Calculated properties

crystal & system & method & remark & highest temperature of the ALD window, scanned from 50 to 400 °C [°C] \\
\hline
thermal atomic layer deposition of Mo on the (111) face of molybdenum from bis(cyclopentadienyl)molybdenum(IV) dihydride and then O₃ & doses: 10 Pa for 2 s then 100 Pa for 10 s, with 5 s purges & a mean-field microkinetic model on rev-vdW-DF2 (worse than guessing on published processes) & this model missed its lab check; the growth of metal is probably false, as such processes give oxides; the precursor already loosens a ligand as it lands; the model has no sink for the precursor's carbon, so any that stays limits growth; no sign that the precursor is stable; saturation is unsure, as dense layers rebuild the surface; rests on which adsorbates are assumed to crowd each other; the precursor may go on decomposing, so the real window may end far lower; the film may be impure; by-products leave only because the model's crowding weakens their binding & 400 \\
thermal ALD NiSi₂ on an Si-terminated NiSi₂ (111) substrate, with a Ni(C5H4C2H5)2 dose followed by a SiH₃N(CH₃)₂ dose & doses: 10 Pa for 2 s then 100 Pa for 10 s, with 5 s purges & a mean-field microkinetic model on r²SCAN+rVV10//rev-vdW-DF2 (worse than guessing on published processes) & this model missed its lab check; growth from the precursor alone may be false; the model has no sink for the precursor's carbon, so any that stays limits growth; no sign that the precursor is stable; saturation is unsure, as dense layers rebuild the surface; a dose's limit may be the assumed depth at some temperatures & 325 \\